DFT results

| compound | system | method | d<sub>avg</sub>(Zr–O) [Å] | d<sub>avg</sub>(Zr–N) [Å] | mean bridged Zr-Zr distance [Å] | closest intermolecular H···H contact [Å] | shortest intermolecular C···H distance [Å] | closest intermolecular C···C contact [Å] |
|---|---|---|---|---|---|---|---|---|
| solid Zr2(dmap)2(OiPr)6 | molecular crystal, space group P-1, 2 formula units per primitive cell, an ordered model of a disordered crystal | rev-vdW-DF2 | 2.113 | 2.538 | 3.298 | 2.07 | 2.87 | 3.65 |